{"formula": "Hf4ZrTiN6", "sg": "P3", "case": "neutral Ti-on-Hf antisite (site 1 of 2), 36-atom cell, from the pure elements", "xc": "DFT (PBEsol)", "defect formation energy [eV]": 0.27}
{"formula": "cubic MnCu3Te4", "sg": "P-43m", "case": "neutral Mn on the Te site, 32-atom host supercell, chemical potentials taken from the elemental phases", "xc": "DFT (PBEsol)", "defect formation energy [eV]": 2.60}
{"formula": "monoclinic La6AsP2Se3", "sg": "C2/m", "case": "neutral As self-interstitial, 36-atom host supercell, chemical potentials taken from the elemental phases", "xc": "DFT-LDA", "remark": "doubtful: it includes the strain energy of another functional's geometry", "defect formation energy [eV]": 1.48}
{"formula": "monoclinic IrInO4", "sg": "P2/c", "case": "neutral Ir vacancy, 24-atom host supercell, chemical potentials taken from the elemental phases", "xc": "DFT (PBEsol)", "defect formation energy [eV]": 5.71}
{"formula": "tetragonal SrMgGaGe2", "sg": "I-4m2", "case": "neutral Ge vacancy, 25-atom host supercell, chemical potentials taken from the elemental phases", "xc": "r2SCAN+rVV10", "defect formation energy [eV]": 0.33}
{"formula": "monoclinic BaIn4Sb2", "sg": "C2/m", "case": "neutral Sb self-interstitial, 28-atom host supercell, chemical potentials taken from the elemental phases", "xc": "DFT (r2SCAN)", "remark": "doubtful: it includes the strain energy of another functional's geometry", "defect formation energy [eV]": 1.17}
{"formula": "MgZr3Ni8", "sg": "Cm", "case": "neutral Mg-on-Ni antisite (site 4 of 4), 36-atom cell, from the pure elements", "xc": "TM", "remark": "doubtful: it includes the strain energy of another functional's geometry", "defect formation energy [eV]": 1.30}
{"formula": "tetragonal Mg5RhAg", "sg": "P4/mmm", "case": "neutral Ag self-interstitial, 28-atom host supercell, chemical potentials taken from the elemental phases", "xc": "rSCAN", "remark": "doubtful: it includes the strain energy of another functional's geometry", "defect formation energy [eV]": -0.72}
{"formula": "La8AuZn2", "sg": "P-1", "case": "neutral Zn vacancy, 33-atom cell, from the pure elements", "xc": "DFT (r2SCAN)", "defect formation energy [eV]": 1.22}
{"formula": "rhombohedral CdAl2SnO6", "sg": "R3", "case": "neutral Cd on the Al site (site 1 of 2), 40-atom host supercell, chemical potentials taken from the elemental phases", "xc": "DFT (PBEsol)", "defect formation energy [eV]": 7.45}
{"formula": "cubic RuRhAlSi", "sg": "F-43m", "case": "neutral Ru on the Al site, 32-atom host supercell, chemical potentials taken from the elemental phases", "xc": "hybrid DFT (HSE06)", "remark": "doubtful: it includes the strain energy of another functional's geometry", "defect formation energy [eV]": 3.54}
{"formula": "tetragonal Hf2FeIr2CoGa2", "sg": "P-4m2", "case": "neutral Ga on the Fe site, 32-atom host supercell, chemical potentials taken from the elemental phases", "xc": "DFT (PBEsol)", "remark": "doubtful", "defect formation energy [eV]": 0.93}
{"formula": "Y2Sc2CSb2", "sg": "I4/mmm", "case": "neutral Y vacancy, 35-atom cell, from the pure elements", "xc": "hybrid DFT (HSE06)", "remark": "doubtful: it includes the strain energy of another functional's geometry", "defect formation energy [eV]": 1.84}
{"formula": "Sr3Ca5", "sg": "R-3m", "case": "neutral Sr vacancy (next to 3 Ca and 9 Sr), 32-atom cell, Ca-rich", "xc": "r2SCAN+D3(BJ)", "defect formation energy [eV]": 1.21}
{"formula": "monoclinic TaNbO5", "sg": "C2", "case": "neutral Ta on the Nb site, 28-atom host supercell, chemical potentials taken from the elemental phases", "xc": "vdW-DF", "remark": "doubtful: it includes the strain energy of another functional's geometry", "defect formation energy [eV]": -0.78}
{"formula": "W3MoS6Se2", "sg": "P-6m2", "case": "neutral W vacancy (next to 3 S and 3 Se), 36-atom cell, from the pure elements", "xc": "r2SCAN+rVV10", "defect formation energy [eV]": 5.56}
{"formula": "triclinic MgCd4S3Se2", "sg": "P1", "case": "neutral Se vacancy (next to 2 Cd and 2 Mg), 30-atom host supercell, chemical potentials taken from the elemental phases", "xc": "DFT (PBEsol)", "defect formation energy [eV]": 3.11}
{"formula": "orthorhombic Mg5Y6Bi", "sg": "Immm", "case": "neutral Bi on the Mg site (site 1 of 3), 24-atom host supercell, chemical potentials taken from the elemental phases", "xc": "PET-OMAD-S (machine-learned potential)", "defect formation energy [eV]": -1.46}
{"formula": "In8Te3Se4S", "sg": "Pm", "case": "neutral O interstitial, 32-atom cell, from the pure elements", "xc": "r2SCAN+D3(BJ)", "defect formation energy [eV]": -1.88}
{"formula": "monoclinic KLaSiSe4", "sg": "P2_1", "case": "neutral K vacancy, 28-atom host supercell, chemical potentials taken from the elemental phases", "xc": "DFT (PBEsol)", "defect formation energy [eV]": 3.45}
{"formula": "ScPtZn", "sg": "Cmcm", "case": "neutral Sc-on-Zn antisite, 36-atom cell, from the pure elements", "xc": "hybrid DFT (HSE06)", "remark": "doubtful: it includes the strain energy of another functional's geometry", "defect formation energy [eV]": 0.17}
{"formula": "tetragonal ordered In0.2Al0.8P", "sg": "I-4m2", "case": "neutral Al on the In site, 50-atom host supercell, chemical potentials taken from the elemental phases", "xc": "DFT (r2SCAN)", "defect formation energy [eV]": -0.84}
{"formula": "tetragonal Ga4NPAs2", "sg": "P-4m2", "case": "neutral N self-interstitial, 32-atom host supercell, chemical potentials taken from the elemental phases", "xc": "DFT-LDA", "remark": "doubtful: it includes the strain energy of another functional's geometry", "defect formation energy [eV]": -0.40}
{"formula": "GaAl6N3P4", "sg": "R3m", "case": "neutral P-on-N antisite (next to 3 Al and 1 Ga), 42-atom cell, from the pure elements", "xc": "hybrid DFT (HSE06)", "remark": "doubtful: it includes the strain energy of another functional's geometry", "defect formation energy [eV]": -0.53}
{"formula": "monoclinic PdAu3Al", "sg": "C2/m", "case": "neutral Pd on the Au site (next to 4 Al, 8 Au and 1 Pd), 30-atom host supercell, chemical potentials taken from the elemental phases", "xc": "DFT-LDA", "remark": "doubtful: it includes the strain energy of another functional's geometry", "defect formation energy [eV]": -0.52}
{"formula": "rhombohedral Nb4Rh", "sg": "R-3m", "case": "neutral Rh vacancy, 35-atom simulation cell, Nb-rich chemical potentials", "xc": "DFT (PBEsol)", "defect formation energy [eV]": 3.06}
{"formula": "hexagonal Ca2NI", "sg": "P6_3/mmc", "case": "neutral Ca vacancy, 32-atom host supercell, chemical potentials taken from the elemental phases", "xc": "hybrid DFT (HSE06)", "remark": "doubtful: it includes the strain energy of another functional's geometry", "defect formation energy [eV]": 4.96}
{"formula": "monoclinic NiAg4Al5", "sg": "Pm", "case": "neutral Ni on the Al site (site 1 of 5), 40-atom host supercell, chemical potentials taken from the elemental phases", "xc": "WC", "remark": "doubtful: it includes the strain energy of another functional's geometry", "defect formation energy [eV]": -0.36}
{"formula": "trigonal PtSSe", "sg": "P3m1", "case": "neutral S on the Se site (site 1 of 3), 36-atom host supercell, chemical potentials taken from the elemental phases", "xc": "r2SCAN+rVV10", "defect formation energy [eV]": -0.14}
{"formula": "monoclinic Pb2Ti4O9F2", "sg": "C2/m", "case": "neutral O vacancy (site 3 of 5), 34-atom host supercell, chemical potentials taken from the elemental phases", "xc": "hybrid DFT (HSE06)", "remark": "doubtful: it includes the strain energy of another functional's geometry", "defect formation energy [eV]": 5.73}
{"formula": "rhombohedral Sc4IrCo2", "sg": "R-3m", "case": "neutral Co on the Ir site, 28-atom host supercell, chemical potentials taken from the elemental phases", "xc": "TM", "remark": "doubtful: it includes the strain energy of another functional's geometry", "defect formation energy [eV]": 1.40}
{"formula": "hexagonal MgScAu2", "sg": "P6_3/mmc", "case": "neutral Mg on the Sc site, 32-atom host supercell, chemical potentials taken from the elemental phases", "xc": "DFT (r2SCAN)", "defect formation energy [eV]": 0.92}